First-principles data

DFT (r2SCAN) run on BiPb2TaO6 (space group Pmm2) (remark: doubtful) finished: hole eff. mass (directional harmonic avg.) = 1.369 mₑ